formula & case & functional & remark & average ICOHP of uncleaved oxygen–indium back bonds before the surface is modified (raised surface O with 2 added H attached) [eV] & bond-averaged ICOHP after modification between a lifted surface O bound to 2 added H and the In neighbours to which it is still back-bonded [eV] \\
\hline
initially bare bixbyite In2O3(111), after adsorbing 6.8 HF per nm² & 1.78 nm² cell & r2SCAN+rVV10 & a rebuilt layer, which a real surface needn't reach; from a provisional projection & -4.11 & -3.02 \\